DFT results

| Compound | Case | Method | Remark | Lattice constant a [Å] | Lattice constant b [Å] | Lattice constant c [Å] |
|---|---|---|---|---|---|---|
| polar orthorhombic (Pca21) ZrO2 with Sn on 3.12% of the cation sites | stress-free, one quasi-random Zr31SnO64 cell | r2SCAN+rVV10 | not checked against measurements | 5.273 | 5.059 | 5.083 |